Computed values

We ran LAK on r2SCAN geometries on 4H-SiC (space group P6₃mc) with 1.56% of the C atoms replaced by Te (7.6×10²⁰ cm⁻³) (periodic array of neutral dopants, hexagonal site beside 4 Si, at the undoped r2SCAN lattice, site symmetry m, no SOC) (remark: not checked against measurements; another form is close in energy, and other methods may prefer it; the valence band edge is ill-defined) and found that its calculated lowest in-gap impurity band centre, E − E$_{VBM}$ is 0.10 eV, its calculated lower edge of the lowest in-gap impurity band relative to the VBM is -0.23 eV, its calculated E$_{top}$ − E$_{VBM}$ of the lowest in-gap impurity band is 0.32 eV, its filling fraction of the lowest-lying in-gap impurity band is 100 %, its localization on Te of the lowest impurity band in the gap is 23 % and its Te-neighbor fraction of the lowest IB in the gap is 6 %.